DFT results

Calculations on cubic ordered Si0.25Ge0.75C (P-43m) with DFT-PBEsol (remark: without LO-TO splitting) yield a highest optical phonon frequency at Γ of 779 cm^-1.